Calculated properties

compound	symmetry	system	functional	remark	result
ordered HfS0.5Se1.5	C2/m	-	optB88-vdW	-	direction-averaged hole mass mh (harmonic mean) 0.322 m₀
SrPbNiWO6	F-43m	-	SCAN	-	direction-averaged hole mass mh (harmonic mean) 0.678 m₀; maximum local spin moment 1.698 μB
B3PN2	Cmc21	-	DFT-PBE	-	direction-averaged hole mass mh (harmonic mean) 0.721 m₀; GH 251.4 GPa; Young's modulus (Voigt–Reuss–Hill average) 572.5 GPa; frequency of the highest optical mode at Γ in the computed cell 971.6 cm-1; mixing energy relative to BN and BP in the P63mc structure 392.7 meV per atom; Poisson's ratio (Voigt–Reuss–Hill average) 0.139
BiSb3Se4Te2	Pm	-	r2SCAN+rVV10	-	direction-averaged hole mass mh (harmonic mean) 0.119 m₀
ordered In0.5Ga0.5Se	P-3m1	-	r2SCAN+D3(BJ)	-	direction-averaged hole mass mh (harmonic mean) 0.221 m₀
Li9P2N	R-3m	-	DFT (LDA)	-	direction-averaged hole mass mh (harmonic mean) 0.927 m₀
Mg4OF6	P42/nmc	-	DFT-PBEsol	doubtful	direction-averaged hole mass mh (harmonic mean) 6.022 m₀
CdAl2S4	C2	-	WC	doubtful	direction-averaged hole mass mh (harmonic mean) 1.794 m₀
CsRb3Cl2Br2	I4/mmm	-	PBE+D3	doubtful	direction-averaged hole mass mh (harmonic mean) 1.702 m₀
Ga2Te2ClI	P2/m	nanosheet, 3 layers	PBE+D3(BJ)	-	direction-averaged hole mass mh (harmonic mean) 0.442 m₀
Sc4Ga3AlN8	Cm	-	DFT-PBEsol	-	direction-averaged hole mass mh (harmonic mean) 0.597 m₀
Hf2SnS3O3	-	nanosheet	DFT-PBE	-	direction-averaged hole mass mh (harmonic mean) 0.369 m₀